1. trigonal Sc3As2S [#164], (10-10) facet, 13.1 Å slab: PBEsol work function 3.79 eV